First-principles data

1. ZrO2, thin (010)-oriented layer, approximately 10 Å thick: DFT (LDA) E_vac − E_CBM 4.4 eV
2. NbZrO4 (P-4m2, no. 115), neutral interstitial Nb, biaxial ε_∥ = -2.4% on (001), 24 atoms/cell: DFT (LDA) density of states within about 0.4 eV of the Fermi energy 0.496 states/eV per atom
3. NaLiCu2O4 (P-1, no. 2): r2SCAN+D3(BJ)-ATM ΔE_f -1.2 eV per atom
4. HfTaNbC3 (I4mm, no. 107): r2SCAN+D3(BJ)-ATM ΔE_f -0.9 eV per atom
5. B19 WIr (Pmma): DFT-PBEsol density of states within about 0.2 eV of the Fermi energy 0.612 states/eV per atom, Fermi velocity averaged over the Fermi surface 5.522 10⁵ m/s
6. MnP-type NiSi (Pnma, no. 62), (010) slab, 10.2-Å-thick slab: PW91 work function φ 4.8 eV; vs observed: NiSi (Pnma): work function = 4.84 eV
7. vacancy-ordered double perovskite Cs2SnCl6 (Fm-3m), neutral H interstitial, 36-atom cell: AM05 (remark: doubtful: the moment doesn't fit the electron count, so bands are partly filled on this k-mesh) net spin magnetic moment per cell 0.750 μB, largest single-site spin moment (m_max) 0.243 μB
8. MgCdSn2O6 (R3), N substituting for O (4-fold site), 16.7% N: HSE06@PBE calculated energy gap between occupied and unoccupied states 1.569 eV, net spin magnetic moment per cell 1 μB, largest single-site spin moment (m_max) 0.272 μB
9. SnGeSi6O16 (C2, no. 5): PBE0@PBE calculated widest band gap in the vicinity of the Fermi level 6.769 eV, calculated energy gap between occupied and unoccupied states 6.769 eV
10. TaSi2C2Sn (P3m1), (11-20) surface, 9.3 Å film: DFT-PBE work function φ 4.5 eV
11. VTa3Si4 (Pmm2, no. 25): DFT (LDA) lattice parameter along the a axis 3.145 Å, lattice parameter b 7.872 Å, lattice parameter c 4.769 Å
12. alpha-cristobalite SiO2, (100) slab, 10.1-Å-thick slab: CHGNet 0.3.0+D3(BJ) (machine-learned potential) surface energy per unit area 2.2 J m-2; vs observed: SiO2 (amorphous): mean surface energy = 0.27 J/m² (surface enthalpy)
13. 2H-WS2, P dopant on a S site, 1 out of 16: rev-vdW-DF2 lattice parameter along the a axis 3.183 Å, lattice parameter c 12.20 Å, average nearest-neighbor distance at the 3-coordinate dopant site 2.425 Å, ΔV/V (per-atom volumes) -0.740 %
14. HfSiN2O (Cm, no. 8): DFT-PBEsol conduction-band effective mass 1.08 m_e
15. Y2GeSiO7 (Cm, no. 8), neutral Ge-on-Si antisite defect, supercell of 55 atoms: PBE0 calculated widest band gap in the vicinity of the Fermi level 6.952 eV, calculated energy gap between occupied and unoccupied states 6.952 eV
16. MgNiF4 (Cmmm, no. 65), (100) slab, 9.9-Å-thick slab: DFT-PBEsol (remark: doubtful: it includes the strain energy of another functional's geometry) surface energy per unit area 0.7 J m-2